Q: What does r2SCAN+rVV10 give for rhombohedral Rh₃InPbS₂ in R-3m, No. 166?
A: The Drude plasma frequency for E ∥ b is 0.56 eV, the ωp (E ∥ c) is 0.30 eV and the maximum directional plasma frequency ωp,max is 0.56 eV.

Task: estimate the r2SCAN+rVV10 result for trigonal LiHf₃S₆ in P-3m1, No. 164.
Answer: Drude plasma frequency for E ∥ b 3.35 eV, ωp (E ∥ c) 0.24 eV and maximum directional plasma frequency ωp,max 3.35 eV

Task: estimate the r2SCAN+rVV10 result for monoclinic KSn₄S₈ in C2/m, No. 12.
Answer: Drude plasma frequency for E ∥ b 2.80 eV, ωp (E ∥ c) 1.77 eV and maximum directional plasma frequency ωp,max 2.80 eV